Calculated properties

| formula | method | shortest bond between an Mo atom of the adsorbate and an Mo atom of the surface [Å] | minimum adsorbate–surface C–Mo distance [Å] | minimum adsorbate–surface H–Mo distance [Å] | maximum Mo–C bond distance in the adsorbate [Å] | maximum C-C bond length within the adsorbate [Å] | maximum C–H bond distance in the adsorbate [Å] |
|---|---|---|---|---|---|---|---|
| Mo(CH2CHCH2)3(CH2CHCH)/Mo(110) adsorption system | rev-vdW-DF2 | 2.44 | 2.13 | 2.04 | 2.50 | 1.51 | 1.15 |